First-principles data

Calculations on Zr4RhGe in I422 with rev-vdW-DF2 (remark: doubtful: it includes the strain energy of another functional's geometry) yield a formation energy of -0.6 eV per atom. Calculations on a neutral vacancy on the Ge sublattice in Sc₄GeC₂Bi in P6̄m2 (32-atom cell, chemical potentials of the pure elements) with DFT-PBEsol yield a formation energy of 1.6 eV. With DFT-HSE06, we obtain for Mg₃Ga₂SnO₈ in Cm a calculated largest spacing between adjacent energy levels near the Fermi level of 4.096 eV and a calculated energy gap between occupied and unoccupied states of 4.096 eV. With SG4, we obtain for the (100) surface of BaRhPtIn2 in P4/nmm (9.3 Å film) a vacuum work function of 3.4 eV.